Computed values

In the lab, CsCl (Pm-3m) shows a = 4.11 Å (CsCl type, 298 K). We ran DFT-PBE on B2 cesium chloride and found that its lattice parameter a is 4.201 Å.

When KBa<sub>3</sub>Ru<sub>2</sub>O<sub>9</sub> (P6<sub>3</sub>/mmc, No. 194) is calculated with DFT-PBE, the maximum site-projected spin moment is 1.095 Bohr magnetons.

When Hf<sub>3</sub>TaSe<sub>7</sub>Te (P3m1, No. 156) is calculated with rVV10, the near-Fermi-level density of states (DOS, window half-width ≈ 0.4 eV) is 0.289 states/eV per atom.

We ran DFT-PBE on a neutral Cd vacancy (next to 4 S) in ordered CdS<sub>0.4</sub>Se<sub>0.4</sub>Te<sub>0.2</sub> (I-4m2, No. 119) (30-atom supercell) and found that its computed widest band gap in the vicinity of the Fermi level is 0.974 eV and its computed energy of the lowest unoccupied state relative to the highest occupied state is 0.000 eV.

When RuCoNiCu(1 0 0) surface (I-4m2, No. 119) (7.1 Å thick film) is calculated with DFT-r2SCAN (remark: doubtful: it includes the strain energy of another functional's geometry), the specific surface energy is 2.5 J m⁻².

We ran DFT-PBEsol on ordered Mg<sub>0.4</sub>Cd<sub>0.4</sub>Hg<sub>0.2</sub>S(11-20) surface (R3m, No. 160) (6.1 Å thick film) and found that its electron affinity χ is 4.0 eV.

When a 2D slab of ordered ZrNCl<sub>0.5</sub>Br<sub>0.5</sub> (R3m, No. 160) (1L) is calculated with PBE+D3(BJ), the cleaving energy is 0.3 J m⁻².

When an I-for-Se substitution (6-fold site) in a sheet of Bi<sub>2</sub>Sb<sub>2</sub>As<sub>2</sub>Se<sub>2</sub>Te<sub>7</sub> (on 1 of 4 sublattice sites) is calculated with DFT-PBE, the computed widest band gap in the vicinity of the Fermi level is 0.354 eV and the computed energy of the lowest unoccupied state relative to the highest occupied state is 0.000 eV.

When a 2D slab of SnTiSe<sub>4</sub> is calculated with DFT-HSE06, the computed bandgap is 0.0 eV.

We ran PET-OMat-S (machine-learned potential) on ordered Ge<sub>0.5</sub>Sn<sub>0.5</sub>C(11-20) surface (R3m, No. 160) (3.4 Å thick film) and found that its specific surface energy is 0.7 J m⁻².

In experiments on bulk ZnS (2H, P63mc), the band gap is 3.91 eV (2 K, gap at Gamma). We ran PBE0@PBE on wurtzite zinc sulphide(10-10) surface (P6<sub>3</sub>mc, No. 186) (10.0 Å thick film) and found that its computed minimum direct band gap is 4.092 eV.

When SiGe5N8 (I-4) is calculated with DFT-PBEsol, the formation energy referenced to the I-43d phases of Ge<sub>3</sub>N<sub>4</sub> and Si<sub>3</sub>N<sub>4</sub> is 2.833 meV per atom.